According to r2SCAN+rVV10, the reaction Mo(C6H6)(C6H6·H)* + H2 → Mo(C6H6·H)(H2)* + C6H6 (with the co-reactant's H-H bond parted) on β-Si3N4(0001) with 6.0 OH and 6.0 NH per nm², carrying the product of O-H* + Mo(C6H6)2 → O-Mo(C6H6)(C6H6·H)* (lateral cell area: 1.50 nm²) (remark: the slab has a lower form) has a length of the new Mo-H bond in the product of 1.67 Å.
According to r2SCAN+rVV10, the reaction MoCl4* + H2 → MoHCl3* + HCl on disordered RuO2 layer on Ru(0001), with 3.8 OH per nm² (a model of ruthenium's native oxide), carrying the product of MoCl5 → MoCl4* + Cl* (lateral cell area: 1.57 nm²) (remark: one patch of a glass that a learned potential made; the precursor's own reaction is doubtful) has a length of the new Mo-H bond in the product of 1.70 Å.
According to r2SCAN+rVV10, the reaction MoO2Br* + H2 → MoHO2* + HBr on model native oxide of copper, Cu$_{2}$O(100) with 5.6 bridging OH per nm², holding the surface product of O-H* + MoO$_{2}$Br$_{2}$ → O-MoO$_{2}$Br* + HBr (lateral cell area: 1.43 nm²) has a length of the new Mo-H bond in the product of 1.72 Å.